Compound & System & Theory & Remark & Site-to-site variation (1σ) in the O K-edge XAS centroid energy across 32 sites [eV] & Center of gravity of the O K-edge absorption between 528 and 548 eV, averaged over the 7 sites with 2 In and 1 Ga nearest neighbors (1 eV broadening, calibrated against the experimental ZnO peak) [eV] & Center of gravity of the O K-edge absorption between 528 and 548 eV, averaged over the 6 sites with 2 In and 2 Ga nearest neighbors (1 eV broadening, calibrated against the experimental ZnO peak) [eV] & Centre of gravity of the oxygen K-edge absorption spectrum over 528–548 eV, with 1 eV broadening and calibration to the measured peak of ZnO, averaged across the 3 sites with 3 In as bonded neighbours [eV] & Center of gravity of the O K-edge absorption between 528 and 548 eV, averaged over the 5 sites with 3 In and 1 Ga nearest neighbors (1 eV broadening, calibrated against the experimental ZnO peak) [eV] & Center of gravity of the O K-edge absorption between 528 and 548 eV, averaged over the 8 sites with 1 In and 2 Ga nearest neighbors (1 eV broadening, calibrated against the experimental ZnO peak) [eV] \\
\hline
a-In-Ga-O (cation ratio In:Ga = 1:1) & random O atom, defect-free & r²SCAN with a full core hole & such values missed their lab check; a learned potential made the glass & 0.29 & 538.57 & 538.66 & 538.19 & 538.33 & 538.78 \\